[r2SCAN meta-GGA] Co3Fe4 (100) surface in I4/mmm, #139, 7.0 Å thick: mean distance to the nearest neighbour = 2.398 Å, distance between the film's outermost nuclei = 5.678 Å, shortest distance between two atoms = 2.368 Å
[HSE06 hybrid DFT] MoTa5 in P4/mmm, #123 (remark: doubtful: it includes the strain energy of another functional's geometry): formation energy = -0.08 eV per atom
[HISS] TaZrS4 in P2/m, Sb substituting for S (next to 2 Ta and 1 Zr), 1 in 16 (remark: doubtful: the average over energy may be far from the value at the Fermi level itself, and can even change the other way): density of states within about 0.4 eV of the Fermi level = 0.226 states/eV per atom
[DFT (PBEsol)] LaZn2GaAl in Imm2 (remark: without LO-TO splitting): highest zone-center phonon frequency = 269 cm⁻¹
[DFT (PBEsol)] NiVSi in P3m1, #156, gallium-on-silicon substitution (Ga_Si) (next to 4 Ni and 6 V), 1-in-12 replacement: lattice constant a = 3.793 Å, lattice constant c = 9.672 Å, mean distance from the doped site to its 10 nearest neighbours = 2.581 Å, change in volume per atom = 0.412 %
[r2SCAN meta-GGA] Sn2Mg6Ba in P4/mmm, #123, silver-on-magnesium substitution (AgMg) (14-fold site), 1-in-24 replacement: lattice constant a = 4.773 Å, lattice constant c = 10.38 Å, mean distance from the doped site to its 14 nearest neighbours = 3.240 Å, change in volume per atom = -1.232 %
[MACE-MPA-0 (machine-learned potential)] BiWSc2O8 (010) surface in Cmmm, #65, 6.9 Å thick: surface energy = 0.43 J/m²
[PET-MAD-S 1.6 (machine-learned potential)] Sn4ZnRu in I4/mcm, #140, neutral tin-on-zinc antisite defect (SnZn), 24-atom simulation cell, with respect to the elemental phases: formation energy = 1.31 eV